First-principles data

[r2SCAN ΔSCF on r2SCAN+rVV10 geometries] bare a-InGaZnO4, surface Zn atom (bonded to 4 O; 1.8 Å below the adsorbate-free surface's top heavy atom) beside intact adsorbed RuCp2, coverage 0.86 per nm² (remark: its lab check passed, but had no case like this; one small patch, and a learned potential made the glass; its calibration, in a metal, may not carry over; a bond of the surface opens): binding energy Eb of the zinc 2p3/2 level with respect to the vacuum level of the surface without adsorbates (calibrated to one measured line) = 1027.46 eV